First-principles data

rev-vdW-DF2 on r2SCAN+rVV10 geometries predicts that one K atom on free-standing monolayer 1H-WSe2 with two neighbouring empty Se columns (remark: not checked against measurements) has a barrier to pass through the sheet from where it lands of 2.38 eV.
r2SCAN+rVV10 predicts that a single Zn atom adsorbed on unsupported monolayer h-BN with an O-substituted B vacancy (3 rim sites occupied by O) (remark: not checked against measurements) has a barrier to pass through the sheet from where it lands of 5.09 eV.
HSE06+rVV10 on r2SCAN+rVV10 geometries predicts that one Sr atom on freestanding single-layer h-BN with an isolated B monovacancy (remark: not checked against measurements; leaving the opening costs more) has a barrier to pass through the sheet from where it lands of 4.79 eV.
rev-vdW-DF2 on r2SCAN+rVV10 geometries predicts that one Li atom on a free-standing 1H-MoS<sub>2</sub> sheet with a MoS3 vacancy complex cut from the top side, three S neighbours of the missing Mo being absent (remark: not checked against measurements; leaving the opening costs more) has a barrier to pass through the sheet from where it lands (from above) of 0.20 eV and a barrier to pass through the sheet from where it lands (from below) of 0.25 eV.
RPBE on r2SCAN+rVV10 geometries predicts that one Ca atom on free-standing monolayer 1H-WS2 with a vacancy of one W and three of its S neighbours (cut from the upper face) (remark: not checked against measurements; leaving the opening costs more) has a barrier to pass through the sheet from where it lands (from above) of 1.18 eV and a barrier to pass through the sheet from where it lands (from below) of 1.09 eV.
r2SCAN+rVV10 predicts that lone palladium atom on a free-standing one-layer 1T-HfSe<sub>2</sub> membrane with one missing Se atom in the top face (remark: not checked against measurements) has a barrier to pass through the sheet from where it lands (from above) of 1.99 eV and a barrier to pass through the sheet from where it lands (from below) of 0.58 eV.
HSE06+rVV10 on r2SCAN+rVV10 geometries gives lone bismuth adatom on suspended monolayer 1H-WSe<sub>2</sub> with one oxygen dopant replacing an Se atom of the upper face (remark: not checked against measurements; assumes that the spin changes freely) a barrier to pass through the sheet from where it lands (from above) of 5.77 eV and a barrier to pass through the sheet from where it lands (from below) of 5.60 eV.
HSE06+rVV10 on r2SCAN+rVV10 geometries predicts that Ag adatom on freestanding 1H-MoS<sub>2</sub> (monolayer) with one Mo atom substituted by Nb (remark: not checked against measurements) has a barrier to pass through the sheet from where it lands of 7.06 eV.
HSE06+rVV10 on r2SCAN+rVV10 geometries gives Ga adatom on a free-standing 1H-MoS<sub>2</sub> monolayer with a V_S2 column vacancy (top and bottom S of the same column missing) (remark: not checked against measurements) a barrier to pass through the sheet from where it lands of 2.71 eV.
r2SCAN+rVV10 gives Hf adatom on free-standing graphene with a 21.8° tilt grain boundary of pentagon-heptagon pairs (remark: not checked against measurements; assumes that the spin changes freely) a barrier to pass through the sheet from where it lands of 4.46 eV.
rev-vdW-DF2 predicts that lone potassium adatom on suspended monolayer 1H-TaS<sub>2</sub> with one oxygen dopant replacing an S atom of the upper face (remark: not checked against measurements) has a barrier to pass through the sheet from where it lands (from above) of 7.86 eV and a barrier to pass through the sheet from where it lands (from below) of 7.64 eV.
rev-vdW-DF2 on r2SCAN+rVV10 geometries predicts that one Cr adatom on free-standing monolayer h-BN with a four-atom hole (one N and its three neighbours) whose 6 rim atoms each carry one H (remark: not checked against measurements) has a barrier to pass through the sheet from where it lands of 1.06 eV.
RPBE on r2SCAN+rVV10 geometries predicts that one In atom on a free-standing graphene monolayer with a divacancy and 4 substitutional N at its rim (remark: not checked against measurements; leaving the opening costs more) has a barrier to pass through the sheet from where it lands of 1.66 eV.
rev-vdW-DF2 on r2SCAN+rVV10 geometries predicts that a single Se atom on free-standing single-layer 1H-WS<sub>2</sub> with a monovacancy in the upper S plane (remark: r2SCAN+rVV10 missed the one such barrier measured; bonds of the sheet break open; the guest pulls one of the sheet's atoms from its place; the atom probably desorbs more easily than it passes; partly strain, at r2SCAN+rVV10's lattice constant) has a barrier to pass through the sheet from where it lands (from above) of 8.13 eV and a barrier to pass through the sheet from where it lands (from below) of 4.35 eV.
HSE06+rVV10 on r2SCAN+rVV10 geometries gives one Ir atom on free-standing monolayer 1H-MoSe2 with one Se vacancy in the upper face (remark: not checked against measurements; from below, a trap on the path costs more to leave) a barrier to pass through the sheet from where it lands (from above) of 3.21 eV and a barrier to pass through the sheet from where it lands (from below) of 0.42 eV.
r2SCAN+rVV10 predicts that Cs adatom on free-standing 1L 1H-WSe<sub>2</sub> with one V_W point defect (remark: not checked against measurements) has a barrier to pass through the sheet from where it lands (from above) of 5.08 eV and a barrier to pass through the sheet from where it lands (from below) of 5.08 eV.
RPBE on rev-vdW-DF2 geometries gives Cs adatom on free-standing 1L 1H-TaS<sub>2</sub> with one V_Ta point defect (remark: not checked against measurements) a barrier to pass through the sheet from where it lands of 5.34 eV.
rev-vdW-DF2 on r2SCAN+rVV10 geometries predicts that lone Co atom on a substrate-free pristine 1H-MoSe<sub>2</sub> single layer (remark: not checked against measurements) has a barrier to pass through the sheet from where it lands of 0.85 eV.
RPBE on r2SCAN+rVV10 geometries gives one In atom on a free-standing GaS monolayer missing one S atom from its upper face (remark: not checked against measurements) a barrier to pass through the sheet from where it lands (from above) of 2.74 eV and a barrier to pass through the sheet from where it lands (from below) of 2.68 eV.
HSE06+rVV10 on r2SCAN+rVV10 geometries predicts that Bi adatom on freestanding 1H-MoS<sub>2</sub> (monolayer) with one Mo atom substituted by Re (remark: not checked against measurements; assumes that the spin changes freely) has a barrier to pass through the sheet from where it lands of 5.98 eV.
r2SCAN+rVV10 gives Li adatom on free-standing 1L 1H-MoSe<sub>2</sub> with one V_Mo point defect (remark: not checked against measurements; the atom falls into the opening, which then holds it; a hop in from further out wasn't calculated; leaving the opening costs more) a barrier to pass through the sheet from where it lands of 0.00 eV.
r2SCAN+rVV10 predicts that lone titanium adatom on suspended monolayer graphene with a subnanometre pore of one missing C6 ring, its 6 rim atoms replaced by nitrogen (remark: not checked against measurements; the atom falls into the opening, which then holds it; leaving the opening costs more) has a barrier to pass through the sheet from where it lands of 0.00 eV.
HSE06+rVV10 on r2SCAN+rVV10 geometries gives single Zr atom on free-standing monolayer 1H-MoS<sub>2</sub> with a V_MoS6 vacancy complex (one Mo and its six S neighbours missing) (remark: not checked against measurements; the saddle is unconfirmed; may not be converged; the empty opening is metastable; leaving the opening costs more) a barrier to pass through the sheet from where it lands of 0.23 eV.
r2SCAN+rVV10 gives one H atom on substrate-free graphene with a hexagonal six-vacancy cluster and N_C substitutions at its 6 rim sites (remark: r2SCAN+rVV10 missed the one such barrier measured; the atom falls into the opening, which then holds it; a hop in from further out wasn't calculated; leaving the opening costs more) a barrier to pass through the sheet from where it lands of 0.00 eV.